Simulation summary

Within PBEsol, a (1 0 1) slab of WRh (#123) (6.7 Å film) is found to have a computed energy band gap of 0.0 eV. Experimentally, bulk WRh (phase not stated) has a band gap of 0 eV (a metal, no gap). Within r2SCAN, substitutional Te on the Sb site (TeSb) (site 1 of 2) in Zn2Sn2AsSb3 (#5) (1 in 12) (remark: doubtful) is found to have a substitution energy of 0.1 eV. The (11-20) surface of NaLiCuF6 (P312) (7.5 Å film) was studied in r²SCAN+D3(BJ)-ATM, where its magnetic moment per atom equals 0.2 μB/atom. A (1 0 0) slab of LaYO2Te (#107) (4.0 Å film) was studied in r2SCAN, where its E_vac − E_VBM equals 4.0 eV. A freestanding sheet of CuNb2Se6 was studied in mBEEF, where its work function Φ equals 5.4 eV. Within PBEsol, the neutral Pt vacancy (VPt) in RhPt3Sb8 (#148) (24-atom cell, from the pure elements) is found to have an energy of formation of 3.2 eV. Within r2SCAN, a (0 0 1) slab of YGe (#141) (5.3 Å film) is found to have a computed energy band gap of 0.0 eV. Experiment gives bulk YGe (Cmcm) a band gap of 0 eV (metallic, no gap). Within HSE03, Ti substituting for Mn in MnTe2 (P-3m1) (1 in 9) is found to have a largest atomic spin magnetic moment of 4.089 μB.